Computed values

Crystal, Symmetry, Case, Theory, Remark, Result
fluorine-terminated m-HfO₂(1̄11) with a F surface density of 18.3 nm⁻², -, "reaction Hf* + 4 F* + 3 Zn(C2H5)2(g) → Hf vacancy + HfF(C2H5)3(g) + 3 ZnF(C2H5)(g) at a top Hf atom (originally bonded to already come out onto the surface, 6.3 Å from its site, and has 6 F), reconstructed surface, 1.31 nm² cell", HSE06-D3(BJ)//r2SCAN+rVV10, "r2SCAN+rVV10 missed its lab check on which materials etch; the surface has many rebuilt forms, and lower ones may exist; the surface is metastable, as it has a lower form", overall ΔE per removed atom 6.13 eV
amorphous indium zinc oxide with an atomic In:Zn ratio of 1:3, -, "O atom (bonded to 1 In and 3 Zn; 3.16 Å from the defect) at an O vacancy holding one H (charge -1; as H on metal; the missing O was bonded to 1 In and 3 Zn; nearest metals Zn at 1.5 Å, Zn at 1.7 Å, Zn at 1.8 Å, Zn at 2.6 Å and Zn at 2.9 Å)", r²SCAN, "such values missed their lab check; a learned potential made the glass; metals trap two of the electrons, and in HSE06 such forms are almost never as stable as charge +1", electric quadrupole coupling constant C_Q of the O-17 nucleus -0.96 MHz; EFG asymmetry parameter η 0.26
"XeF2 adsorbed on chlorinated monoclinic HfO2(-111), with 2.3 terminal Cl and 6.9 bridging Cl per nm²", -, "coverage 0.76 per nm², intact", r2SCAN+rVV10, "not checked against measurements; at best metastable, as a reacted form is lower in r2SCAN+rVV10", adsorption energy E_ads (negative = exothermic) -0.35 eV
gaseous Zr(NH2)2⁻, -, anion of: diamidozirconium, ωB97M-V//ωB97X-D3(BJ), -, ground state multiplicity M 2
an O vacancy in amorphous In-Ga-Zn oxide (In:Ga:Zn = 10:1:1), -, mean over sites, HSE06 + transition-state theory with r2SCAN prefactors, a learned potential made the glass; not checked against measurements, "log10(rate/s⁻¹) at T = 100 °C, vacancy migration by the lowest-barrier single hop, charge +2 6.3; log10(rate/s⁻¹) at T = 250 °C, vacancy migration by the lowest-barrier single hop, charge +2 8.2; log10(rate/s⁻¹) at T = 400 °C, vacancy migration by the lowest-barrier single hop, charge +2 9.3"
gaseous As(OH)3, -, name: trihydroxyarsine, CCSD(T)//ωB97X-D3(BJ), not checked against measurements, "IE_v 10.79 eV; adiabatic ionization energy (AIE) 9.81 eV; EA (adiabatic, anion made up of loosely associated fragments) 0.37 eV; VDE (anion optimizes to a loose complex of fragments) 1.46 eV"
Ga₃Re, P4₂/mnm, cell and coordinates from the r²SCAN meta-GGA, r2SCAN + Boltzmann transport with a constant mean free path, not checked against measurements, "orbital contribution to the transverse MR ratio (3-axis avg., B·λ = 100 T·nm) 2.1 %; orbital contribution to the transverse MR ratio (3-axis avg., B·λ = 1000 T·nm) 52 %; orbital Δρ/ρ (B ∥ I, three-axis average, Bℓ = 100 T nm) 1.0 %; orbital Δρ/ρ (B ∥ I, three-axis average, Bℓ = 1000 T nm) 22 %"
CoSi₂, Fm3̄m, "Ag diffusion via vacancies, substituting for Co, as a complex with a vacant Co site", PBEsol on r2SCAN geometries, the same calculation in r2SCAN missed its lab check; an upper bound, activation energy for diffusion with a frozen-in vacancy concentration 2.23 eV
planar-constrained hexagonal h-GaN with 8.33% of the cations replaced by Y, -, "epitaxially strained to the (0001) plane of the wurtzite phase at 0% biaxial strain, single Ga₄₄Y₄N₄₈ SQS", GGA-PBEsol, not checked against measurements, unit-cell parameter a 3.236 angstrom; unit-cell parameter c 5.122 angstrom
amorphous gallium zinc oxide with an atomic Ga:Zn ratio of 1:5, -, "Zn atom (bonded to 4 O; 3.70 Å from the defect) at an O vacancy holding two H (charge +2; as one H on metal and a hydroxyl; the missing O was bonded to 2 Ga and 1 Zn; nearest metals Ga at 1.4 Å, Zn at 1.9 Å, Ga at 2.3 Å, Zn at 3.6 Å and Zn at 3.6 Å)", HSE06 on r2SCAN geometries, such values missed their lab check; a learned potential made the glass; includes a lasting rearrangement of the glass, ⁶⁷Zn NQCC (C_Q) 28.3 MHz
Si(110) surface with each topmost Si atom bonded to one H atom, -, "etch step (*Si)(*SiH)SiH2 + H(g) → (*SiH)SiH3 + *Si• (H• breaking the Si-Si back bond; once the site has reacted with 1 H2), A_cell = 1.25 nm²", r2SCAN+rVV10, -, change in outward dipole moment per cell from the initial surface to the adsorbed products -0.03 e Å
gas-phase ion-pair dissociation e⁻ + CH₂SiH₃ → SiH₃CH⁺ (rearranged) + H⁻ + e⁻, -, parent molecule: silylmethyl radical, ωB97M-V//ωB97X-D3(BJ), not checked against measurements, thermochemical onset at 0 K 10.22 eV